CCoFe (P2$_1$2$_1$2), 2 + 2 superlattice; HSE06 (remark: doubtful: the cell isn't fully relaxed); cell volume per atom: 10 Å³ per atom
Co2NiPdSi4 (P1), 1 + 1 superlattice; LDA; near-Fermi-level density of states (DOS, window half-width ≈ 0.4 eV): 0.371 states/eV per atom
AgCoCu$_4$ (C2/m), 2 + 2 superlattice; HSE06; near-Fermi-level density of states (DOS, window half-width ≈ 0.4 eV): 0.268 states/eV per atom; spin polarisation of the electronic states near the Fermi level: -9.94 %; maximum atom-resolved spin moment: 1.982 μB
Ti4TeSSe6 (Pm); r2SCAN+D3(BJ); cell volume per atom: 23 Å³ per atom
CaNRhSi (P4/nmm); r2SCAN; formation energy: -1.2 eV/atom
AlGaSSe, ultrathin sheet, two layers, turned 180°, Se over Se; r2SCAN+D3(BJ) (remark: doubtful); IP: 5.1 eV
FeMnMo$_2$V$_4$ (Pmm2); HISS; computed VBM–CBM gap: 0.0 eV
Y2CrFeIn (Pmmm), 1 + 1 superlattice; WC; computed VBM–CBM gap: 0.0 eV
CSc$_2$ (Fd$\bar{3}$m); r2SCAN; cell volume per atom: 18 Å³ per atom
CoMo$_2$Pt (I4/mmm); LAK; near-Fermi-level density of states (DOS, window half-width ≈ 0.4 eV): 0.712 states/eV per atom
Co$_4$Cu$_3$Ni$_3$Pt$_2$ (Pmm2), 1 + 1 superlattice; EAM (force field); polycrystalline shear modulus in the Voigt-Reuss-Hill approximation: 60.85 GPa; Hill-averaged Young's modulus: 163.8 GPa; Poisson's ratio from the Hill-averaged bulk and shear moduli: 0.346; aggregate compressional wave velocity V$_P$: 4.658 km/s; shear sound speed (polycrystalline): 2.261 km/s; Debye temperature from elastic wave velocities: 334.7 K
CdHgOTe (P$\bar{4}$), 2 + 2 superlattice; r2SCAN; cell volume per atom: 25 Å³ per atom
AsHf$_4$PSc$_2$ (Amm2), 1 + 1 superlattice; SevenNet-l3i5 (machine-learned potential); compression modulus: 114 GPa
KRbBr₂F₂ (Cmmm), superlattice, 1/1 stacking; PBEsol; cell volume per atom: 25 Å³ per atom
La2Rh2B2CN (P4mm), 1 + 1 superlattice; HSE06 (remark: doubtful: it includes the strain energy of another functional's geometry); formation energy: -0.9 eV/atom
SSeTi$_2$ (P$\bar{6}$m2), 1 + 1 superlattice; HSE06; computed VBM–CBM gap: 0.0 eV